| Crystal | Space group | Method | ρ_calc [g/cm3] | Average distance from each atom to its closest neighbor [Å] | Unit-cell parameter a [Å] | Unit-cell parameter b [Å] | c [Å] | Mean distance d_avg of the 8 nearest atoms from the Cu site [Å] |
|---|---|---|---|---|---|---|---|---|
| Cu3In2 | Fddd | r²SCAN | 8.470 | 2.602 | 3.026 | 9.199 | 23.68 | 2.724 |